bare Ru(0001), reaction Hf(NMe2)4 → C8H23HfN4* + H* (by C-H scission; Hf(NMe2)4 = tetrakis(dimethylamido)hafnium) at a full inhibitor layer of hexamethyldisilazane (bound by SiMe3(NHSiMe3) → Si2C6H18N* + ½ H2; 1.9 per nm²), 1.57 nm² cell / optB88-vdW//r2SCAN+rVV10 (remark: not checked against measurements; other bonds change too) / apparent activation energy relative to the separated reactants 0.11 eV / E_a from the adsorbed state 0.94 eV / increase in TS energy caused by the inhibitor, relative to the uninhibited surface, each at its best site 2.84 eV / energy change of reaction from isolated reactants to adsorbed products -0.68 eV